Computed values

Formula, Symmetry, Case, Method, Result
Ba₂ZrSe₂S₂, No. 139, T = 300 K, r2SCAN+rVV10, median speed of the phonons responsible for heat conduction along the easiest heat-flow direction 2.7 km s⁻¹; median phonon scattering time for heat-carrying modes in the direction of best heat conduction 1.5 ps
KGa(SeO₃)₂, No. 62, T = 600 K, DFT-r2SCAN, "median heat-carrier speed in the least thermally conductive direction 1.6 km s⁻¹; median phonon lifetime (heat-carrying modes, minimum-κ direction) 3.7 ps"
1T-SiTe₂, -, T = 300 K, r2SCAN+rVV10, median speed of the phonons responsible for heat conduction along the easiest heat-flow direction 1.7 km s⁻¹; median phonon scattering time for heat-carrying modes in the direction of best heat conduction 12 ps
ordered W₀.₂₅Mo₀.₇₅Te₀.₅S₁.₅, No. 187, T = 600 K, r2SCAN+rVV10, median speed of the phonons responsible for heat conduction along the easiest heat-flow direction 2.6 km s⁻¹; median phonon scattering time for heat-carrying modes in the direction of best heat conduction 18 ps
strontium indium gallium sulfide Sr₂InGaS₅, No. 36, T = 300 K, DFT-r2SCAN, "median heat-carrier speed in the least thermally conductive direction 2.0 km s⁻¹; median phonon lifetime (heat-carrying modes, minimum-κ direction) 16 ps"
cadmium selenide CdSe, No. 176, T = 300 K, r2SCAN+rVV10, "median heat-carrier speed in the least thermally conductive direction 0.92 km s⁻¹; median phonon lifetime (heat-carrying modes, minimum-κ direction) 28 ps"
K2BaTa2O7, I4/mmm, at 300 K, DFT-r2SCAN, median speed of the phonons responsible for heat conduction along the easiest heat-flow direction 2.3 km s⁻¹; median phonon scattering time for heat-carrying modes in the direction of best heat conduction 4.7 ps
rubidium copper tantalum selenide Rb₂CuTaSe₄, No. 70, T = 300 K, r2SCAN+rVV10, median speed of the phonons responsible for heat conduction along the easiest heat-flow direction 1.3 km s⁻¹; median phonon scattering time for heat-carrying modes in the direction of best heat conduction 4.6 ps